Simulation summary

HSEsol gives Li2Be2PSb (P4mm, #99) a volume of 15.1 Å³/atom. PET-OMAD-S (machine-learned potential) predicts that NbVW2 (Fm-3m, #225) has a volume of 15.4 Å³/atom. BEEF-vdW gives NbAg4 (I4/m, #87) a volume of 18.2 Å³/atom. PBEsol gives Mg4IrCuSn2 (P-6m2) a volume of 19.1 Å³/atom. r2SCAN gives CoNiAgCu (Pmm2, #25) a volume of 12.7 Å³/atom. HSE06 predicts that CaPtSi (P4/nmm, #129) has a volume of 20.5 Å³/atom. PET-OMat-S (machine-learned potential) predicts that ZnScAsSe (R3m) has a volume of 26.4 Å³/atom. PBEsol gives CdCo2P2 (I4/mmm, #139) ((100) in-plane biaxial strain of +0.75%) a volume of 13.1 Å³/atom. r2SCAN predicts that In2Ga2P3Sb (Amm2, #38) has a volume of 25.0 Å³/atom. MACE-MPA-0 (machine-learned potential) gives Pb2CdSnSe4 (R3m, #160) a volume of 27.8 Å³/atom. r2SCAN gives Y3As2 (R-3m, #166) a volume of 28.0 Å³/atom. LDA gives Ti2AlAg (P4/mmm, #123) a volume of 15.5 Å³/atom. SevenNet-l3i5 (machine-learned potential) predicts that GeTiO4 (Cc) has a volume of 22.0 Å³/atom. optPBE-vdW gives Mg2NiAu (Fm-3m, #225) a volume of 16.1 Å³/atom. TM predicts that KAgO2 (C2/c, #15) has a volume of 19.3 Å³/atom. SevenNet-l3i5 (machine-learned potential) predicts that Ir2Ni4In2BC (I4/mmm, #139) has a volume of 12.8 Å³/atom. PET-OMat-S (machine-learned potential) gives La4Se3SCl4 (Pm, #6) ((001) in-plane biaxial strain of +2.4%) a volume of 25.9 Å³/atom. HSEsol predicts that CrCuTe4 (P2/m) (+3% biaxial strain in the (100) plane) has a volume of 26.7 Å³/atom. r2SCAN+D3(BJ) predicts that RbCsCaH4 (I4mm, #107) has a volume of 21.8 Å³/atom. SevenNet-0 (machine-learned potential) predicts that Tl2ZnSiTe4 (I-42m, #121) has a volume of 32.1 Å³/atom. SevenNet-l3i5+D3(BJ) (machine-learned potential) predicts that YCd2SbO6 (R3, #146) has a volume of 13.4 Å³/atom. PBEsol predicts that CoGeN2 (P63/mmc, #194) has a volume of 10.0 Å³/atom. PBEsol predicts that CaCdGa3 (I-4m2, #119) has a volume of 20.5 Å³/atom. HSE06 gives Sc2C (P-3m1, #164) ((0001) in-plane biaxial strain of +0.5%) a volume of 18.1 Å³/atom. WC gives TaNb2Al (P4/mmm, #123) a volume of 17.1 Å³/atom. r2SCAN gives Mg4ZnS2SeTe2 (Cm, #8) a volume of 26.5 Å³/atom. vdW-DF-cx predicts that Au2ZnGeS4 (I-42m) has a volume of 21.5 Å³/atom. r2SCAN predicts that InAl7N5AsP2 (Pm) has a volume of 14.5 Å³/atom. r2SCAN predicts that CSi3 (R-3m, #166) has a volume of 14.7 Å³/atom. r2SCAN predicts that TeSe2 (P41212, #92) has a volume of 31.9 Å³/atom. PBEsol+D3(BJ) predicts that AsSI (P3m1, #156) has a volume of 24.4 Å³/atom. PET-MAD-S 1.6 (machine-learned potential) predicts that ZrAuGa2 (P4/mmm, #123) has a volume of 17.4 Å³/atom.